Calculated properties

Task: estimate the r²SCAN+rVV10 result for C11H18BNO5 (P21).
Answer: heat of formation -0.5 eV per atom

Q: What does r²SCAN+rVV10 give for C5H5N5O5 (C2/c)?
A: The heat of formation is -0.2 eV per atom.

Task: estimate the r2SCAN meta-GGA result for TlZr2TaO8 (thallium zirconium tantalum oxide) (Cmmm).
Answer: heat of formation -2.9 eV per atom

Q: What does r2SCAN meta-GGA give for Sc3TiSn2C2 (scandium titanium tin carbide) (P3m1)?
A: The heat of formation is -0.8 eV per atom.

Q: What does r²SCAN+rVV10 give for Rb3K2AgI6 (rubidium potassium silver iodide) (C2/m)?
A: The heat of formation is -1.4 eV per atom.

Q: What does r2SCAN meta-GGA give for the La-Au-Zn compound La2Au7Zn12 (P-3)?
A: The heat of formation is -0.4 eV per atom.

Task: estimate the r2SCAN meta-GGA result for La4B4Cl5 (C2/m).
Answer: heat of formation -1.8 eV per atom

Task: estimate the r2SCAN meta-GGA result for the Sr-Pd-Al compound SrPd2Al3 (Cmcm).
Answer: heat of formation -0.7 eV per atom